DFT results

| formula | space group | system | method | remark | net spin moment [μB per atom] |
|---|---|---|---|---|---|
| CaIrO$_4$ | P2$_1$/c | - | PBEsol | - | 0.12 |
| UCoAl | P-62m | (10-10) surface, 11.2 Å film | PBEsol | doubtful | 0.42 |